DFT results

We ran scalar-relativistic ωB97M-V on a single gas-phase pair of neutral Nb and Tc atoms (lowest electronic state found, classical scattering, repulsive part of the potential, vs. center-of-mass energy) (remark: not checked against measurements) and found that its momentum-transfer cross section (at 100 eV) is 4.31 Å², its momentum-transfer cross section (at 300 eV) is 2.95 Å², its momentum-transfer cross section (at 1000 eV) is 1.74 Å² and its momentum-transfer cross section (at 3000 eV) is 0.916 Å².